DFT results

* AgBr₅FeNa (C2/c): r²SCAN+U+rVV10 max. atomic-sphere spin moment ms 3.85 Bohr magnetons
* CrNi4Ru (C2/m): r²SCAN max. atomic-sphere spin moment ms 2.41 Bohr magnetons